Calculated properties

- gaseous NCl2, name: nitrogen dichloride: ωB97M-V without VV10//ωB97X-D3(BJ) electric dipole moment 0.74 D
- tetragonal barium titanate (space group #99), tungsten substituting for barium (W_Ba): r2SCAN with HSE06 band edges (remark: the perfect host is probably unstable at 0 K; a charge may not be stable) E_ZPL (hole capture, initial charge +3) 2.34 eV, lattice relaxation energy for hole capture by the +3 charge state 0.84 eV, avg. phonon energy (h⁺ capture at q = +3) 69 meV, classical barrier height Eb for nonradiative h⁺ capture at q = +3 0.67 eV, emission FWHM at 300 K for hole capture in charge state +3 0.61 eV
- gas-phase dissociation Zr(NEtMe)3⁺ (rearranged) → Zr(NEtMe)2 + NEtMe⁺ (rearranged): ωB97M-V//ωB97X-D3(BJ) (remark: not checked against measurements; a ground state's spin is unsure; spin-contaminated) E_diss at 0 K 4.24 eV
- clean (001)-oriented C54 TiSi2 surface, surface Ti atom (bonded to 8 Si, and to O of the adsorbate; level with the adsorbate-free surface's top heavy atom) beside intact adsorbed H2O, θ = 0.64 nm⁻²: PBEsol ΔSCF on r2SCAN+rVV10 geometries (remark: its lab check passed, but had no case like this; the thin slab distorts; the surface is metastable, as it has a lower form; its calibration, in a metal, may not carry over) EB(Ti 2p3/2) (EF = 0, calibrated to one experimental line) 453.97 eV
- the gas-phase reaction LaCl2(SH) → LaCl2 + SH: PBE0-D3(BJ) r(La-S), leaving ligand, reactant geometry 2.675 Å, total Wiberg-Mayer bond index to the leaving ligand 1.07, relaxed force constant of the breaking bond 136 N/m, Bader charge of the leaving ligand in the reactant -0.64 e, electronic dissociation energy with fragments kept at their geometries in the reactant 394 kJ/mol
- amorphous Si3N4 with 4.3 NH2 and 4.3 NH per nm², intact adsorbed BuNH2, coverage 0.86 per nm²: r2SCAN on r2SCAN+rVV10 geometries (remark: one small patch, and a learned potential made the glass; the surface is metastable, as it has a lower form; a bond of the surface opens) E_vac(with adsorbate) − E_vac(without adsorbate) -0.39 eV
- CuAl2 (copper dialuminide) (space group #140), lithium substituting for aluminum (Li_Al), chemical potentials bounded by the elemental phases or spontaneous vacancy formation, competing compounds not considered: DFT-r2SCAN (remark: not checked against measurements) Li impurity formation energy in the Cu-rich limit, referenced to bulk Li -0.20 eV, Li impurity formation energy in the Al-rich limit, referenced to bulk Li 0.04 eV
- gas-phase reaction Ir(allyl)(C2H4)2 + NH3 → Ir(NH2)(C2H4)2 + propene: ωB97M(2)//PBE0-D3(BJ) (remark: not checked against measurements) ΔrH(298 K) 122.8 kJ/mol
- gas-phase reaction TaI5 → TaI4 + I: r2SCAN-D4//PBE0-D3(BJ) bond-breaking enthalpy at 298 K 184.7 kJ/mol
- the gas-phase dissociative ionization e⁻ + SiMe2(SH) → SiMe(SH)⁺ + CH3 + 2 e⁻: B2GP-PLYP-D3(BJ)//ωB97X-D3(BJ) (remark: not checked against measurements) reaction threshold energy from thermochemistry at 0 K 10.33 eV
- gas-phase dissociative ionization e⁻ + GaMe2(OSiMe3) → GaMe(OSiMe3) + CH3⁺ + 2 e⁻: ωB97M-V//ωB97X-D3(BJ) (remark: not checked against measurements) reaction threshold energy from thermochemistry at 0 K 12.93 eV
- HfCl adsorbed on Hf/N-terminated HfN(100): rev-vdW-DF2 (remark: this method missed its lab check) E_f [reference phases: Hf(s), HCl(g), H2(g)] -0.78 eV
- the reaction cyclo[CH2CH2CH2CH2CH2CH2]* → cyclo[CH2CH2CH2CH2CH2CH]* + H* on Mo(111): harmonic transition-state theory on r2SCAN+rVV10//rev-vdW-DF2 (remark: the same calculation in rev-vdW-DF2 missed its lab check on barriers) log10 of the forward rate constant in s⁻¹ at 200 °C 7.9, log10 of the forward rate constant in s⁻¹ at 300 °C 8.7, log10 of the forward rate constant in s⁻¹ at 400 °C 9.3, 300 °C reverse rate constant per site at unit coverages, log10(k/s⁻¹) 4.3, log10 of the reactive sticking coefficient at 300 °C -0.3
- substrate-free HfO2 film with a thickness of 8 cation layers, cut parallel to the (110) plane of the polar Pca21 crystal, bulk P along [001], 3 surface oxygen per face per 36 Å² cell replaced, each by 2 fluorine atoms: one-shot HSE06 on r2SCAN+rVV10 orbitals and geometries (remark: not checked against measurements) ΔE_bulk of the parent phase relative to the m-phase (P21/c) 71.9 meV per cation
- bare RuAl(110), C atom (in C2H5; bonded to 3 H and C, and to Ru of the surface; one of 2 alike) of reacted GaEt3 (split into C2H5Ga (on Al and Ru) and 2 × C2H5 (on Ru)), coverage 1.00 per nm²: PBEsol ΔSCF on r2SCAN+rVV10 geometries (remark: not checked against measurements; other products may be lower) ΔEB(C 1s) relative to C bonded to 3 H and C in GaEt3(g), after adding the adsorbate-free surface's work function Φ -0.27 eV
- EtSH adsorbed on amorphous Al2O3 with 7.2 OH per nm², coverage 0.90 per nm², intact: r2SCAN+rVV10 (remark: one small patch, and a learned potential made the glass; the surface is metastable, as it has a lower form) surface distortion energy 0.27 eV, distortion energy of the adsorbate, E_dist,ads 0.03 eV, interaction energy of the deformed adsorbate and surface -1.15 eV, non-local van der Waals contribution to the adsorption energy -0.29 eV
- diamond(111), with one H on each top C atom, etch step (*C)3CH + H2O(g) → (*C)3C(OH) + H2(g) (H2O replacing H), lateral cell area of 0.88 nm²: HSE06-D3(BJ)//r2SCAN+rVV10 (remark: r2SCAN+rVV10 missed its lab check on barriers) energy barrier from the adsorbed state 4.45 eV, ΔETS (relative to the separated reactants) 4.34 eV, reverse activation barrier relative to the adsorbed products 3.44 eV, overall energy barrier, desorption included (largest energy rise from any state to any later state) 4.45 eV
- gas-phase dissociation TiCpH → TiH + Cp: ωB97M-V//ωB97X-D3(BJ) (remark: not checked against measurements) bond dissociation energy D_0 4.37 eV
- O-vacancy defect in a-In-Ga-Zn-O of metal composition In:Ga:Zn = 2:1:3 (atomic), N = 162 atoms, sample 7: DFT-r2SCAN (remark: a learned potential made the glass; not checked against measurements; the RPA puts such levels lower in energy) defect level +2/0 below EC (positive = below the CBM), with each charge state at its minimum-energy site -0.48 eV
- Sigma 3 (77-5)/(-1 -1 11)[1-10] asymmetrical tilt GB in MgO with the NaCl structure: DFT-r2SCAN (remark: a lower structure may exist) d_min(Mg-Mg) 2.57 Å, closest Mg-O distance 1.87 Å, d_min(O-O) 2.74 Å
- F segregated at the Σ7 (321)[-111] symmetric tilt grain boundary in fcc Rh, solute coverage of one atom per 0.81 nm²: DFT-r2SCAN (remark: only its sign was checked against measurements; the host has moments that may be an artifact) Rice-Wang embrittlement energy per solute atom, signed negative for embrittlers and positive for cohesion enhancers, solute at its lowest-energy site on either fracture surface -2.89 eV, ΔW_sep (solute at its lowest-energy fracture-surface site) -0.57 J m⁻²
- Ge dangling bond back-bonded to three Ge atoms near the GeO2/Ge(001) interface, 0.9 Å into the Ge from interface 1, total charge 0, reaction: Ge• + HF → Ge-F + H: HISS (remark: one path at one site in one model; a route with other bond changes is lower; more than one step, with one saddle converged; not checked against measurements) forward activation energy 1.79 eV, reverse energy barrier 0.06 eV
- low quartz (silica), interstitial fluorine next to interstitial fluorine (F_i–F_i), charge -1, spin 1/2, about C1 symmetry, nucleus: F with 1 Si at 1.66 Å, part of the defect, 3.49 Å from the atom with the most spin: PBEsol on HSE06 geometries (remark: this charge is never the stable one; HSE06, which gave the structure, may spread the hole too far) spin density integrated over the atom's Voronoi cell 0.023 electrons
- unmodified ZrO2(-111) in the monoclinic phase, ordered monolayer of the thiol C2H6S (R-SH → RS* + H*, R = ethyl, H* on a surface anion), areal density 2.25 nm⁻², 1-molecule supercell: optB88-vdW on rev-vdW-DF2 geometries (remark: this kind of calculation missed its lab check; such changes were mostly too negative) work function change upon coating (vacuum level shift, no band bending) -0.75 eV
- gaseous MoCp2(OH)2⁻, quartet, rearranged, anion of: bis(cyclopentadienyl)dihydroxomolybdenum: ωB97M-V//ωB97X-D3(BJ) (remark: a ground state's spin is unsure) doublet-state electronic energy with respect to the quartet state 0.04 eV
- reaction cyclo[C(CH2CH3)CH2CH2CHCH]* → EtCpH* + H* on Ir(211), EtCpH: 1-ethylcyclopentadiene: RPBE//rev-vdW-DF2 activation energy from the adsorbed reactant 0.34 eV
- LaCuGe2 (space group #63), r²SCAN geometry, c < a < b setting: HSE06 + Boltzmann transport with a constant relaxation time (remark: the same calculation in r2SCAN missed its lab check on Hall coefficients for a constant mean free path; the mean Hall coefficient's sign depends on the scattering that is assumed; so anisotropic that a polycrystal's value can lie far from the mean) ordinary Hall effect (OHE) coefficient in a weak a-axis magnetic field at 295 K (negative for electrons) 4.31 ×10⁻¹⁰ m³/C, ordinary RH at 295 K (H ∥ b, low-field limit, negative if electron-like) 2.11 ×10⁻¹⁰ m³/C, low-field ordinary Hall coeff. (295 K, B ∥ c, n-type negative) -3.22 ×10⁻¹⁰ m³/C, directional mean of the ordinary Hall coefficient for ωcτ ≪ 1 at 295 K (RH < 0 for electrons) 1.07 ×10⁻¹⁰ m³/C
- amorphous gallium zinc oxide with an atomic Ga:Zn ratio of 1:2, O atom (bonded to 1 Ga and 3 Zn; 3.79 Å from the defect) at interstitial H (charge -1; as H on metal; nearest metals Ga at 1.6 Å, Zn at 1.8 Å, Zn at 2.8 Å, Ga at 2.9 Å and Ga at 2.9 Å): DFT-r2SCAN (remark: not checked against measurements; a learned potential made the glass; usually not the lowest form at this charge; without the cell's charged background, about 0.2 eV higher per unit of positive charge; with the core hole its sign may differ) O 1s BE shift (initial state only) vs. mean O BE of the defect-free film -0.11 eV, initial-state O 1s core-level binding energy shift relative to the same atom in the defect-free structure -0.03 eV
- Ge (germanium) (space group #227), shear plane (110), shear direction [001], remaining stresses zero: DFT-r2SCAN (remark: not checked against measurements) γ_eng at τ_peak 28 %
- AlN (wurtzite), Zn content 12.5% and Si content 12.5% of cation sites, 0 GPa, Al36Zn6Si6N48 quasirandom supercell, single configuration, one polar domain: r2SCAN+rVV10 clamped-ion e33 -0.52 C m⁻², internal-strain contribution to the piezoelectric constant e33 1.79 C m⁻², clamped-ion C33 486 GPa
- m-HfO2 (space group P21/c) with uncompensated oxygen vacancies at 3.12% of oxygen sites, lattice-matched to the (001) plane of the polar phase at +2% biaxial strain, in its own lowest-energy orientation, Hf32O62 supercell: DFT (LDA) (remark: not checked against measurements) average clamped static dielectric constant 17.8, clamped out-of-plane static permittivity, with the long and twofold axes both in the film plane 20.6, average ion-clamped dielectric constant ε∞ 5.55, lowest principal low-frequency permittivity at constant strain, electronic plus ionic 14.8, ε2^S (static, ε1^S ≤ ε2^S ≤ ε3^S, principal values) 18.1, highest principal component of the static clamped-strain permittivity 20.6
- amorphous phase of Hf2Si2O5N2, reaction Si-N + HF → Si-F + H-N of one molecule with one Si-N bond, at one 1.78 Å bond picked for a low transition state and for a low product, with the attacked Si bonded to 3 O and 1 N, and the leaving N to 3 Si at angles of 116° and 120° to the bond: PBE0-D3(BJ) on r2SCAN+rVV10 geometries (remark: the same calculation in r2SCAN+rVV10 missed its lab check on reaction energies; a learned potential made the glass; the search is unsure in glasses with a metal; the molecule splits at another bond first) ΔEr with respect to the isolated gas molecule and the empty glass host (exothermic if < 0) -2.47 eV